DFT results

[r2SCAN with HSE06's shift] amorphous Y76Ti24 oxide (remark: a learned potential made the glass): calculated Tauc gap energy ET = 4.70 eV, n at 633 nm = 2.065
[r2SCAN with HSE06's shift] amorphous Al56Hf22Zr22 oxynitride with 11% N (remark: a learned potential made the glass): calculated Tauc gap energy ET = 4.53 eV, n at 633 nm = 1.982